First-principles data

| Compound | Symmetry | Functional | Result |
|---|---|---|---|
| MoRuGe | Pnma | r²SCAN | mass density 10.08 g/cm^3; ΔE vs. competing phases 121 meV/atom; cohesion energy 5.35 eV atom⁻¹; electronic DOS g(E$_{F}$) 0.61 per eV per atom |
| Ru$_{2}$TaSn | I4/mmm | r²SCAN | mass density 12.97 g/cm^3; cohesion energy 6.27 eV atom⁻¹; electronic DOS g(E$_{F}$) 0.368 per eV per atom |